F-covered Si(100) at 8.5 F atoms/nm², starting from the clean p(2×2) buckled-dimer surface, removal of one surface atom as SiF2(g), surface area of 1.18 nm² per cell / r2SCAN+rVV10 (remark: not checked against measurements; a rebuilt layer, which a real surface needn't reach; an upper bound) / removal energy (at the easiest site found, with any ligands taken from the surface) 3.31 eV
Cu(110) + 2.8 O/nm² (adsorbed on the bare surface), removal of one surface atom as Cu(g), surface area of 0.72 nm² per cell / RPBE//r2SCAN+rVV10 (remark: not checked against measurements; a rebuilt layer, which a real surface needn't reach; an upper bound) / removal energy (at the easiest site found, with any ligands taken from the surface) 2.94 eV
initially bare Si0.5Ge0.5(100), with buckled dimers (p(2×2)), after adsorbing 8.2 F per nm², removal of one surface atom as SiF3(g), surface area of 1.23 nm² per cell / rev-vdW-DF2//r2SCAN+rVV10 (remark: not checked against measurements; a rebuilt layer, which a real surface needn't reach; an upper bound; one random arrangement of the alloy) / removal energy (at the easiest site found, with any ligands taken from the surface) 2.84 eV
restructured surface of fluorine-containing amorphous HfO2 following uptake of 0.8 HF per nm², removal of one surface atom as HfF4(g), surface area of 1.20 nm² per cell / HSE06//r2SCAN+rVV10 (remark: not checked against measurements; an upper bound; one patch of a glass that a learned potential made) / removal energy (at the easiest site found, with any ligands taken from the surface) 3.76 eV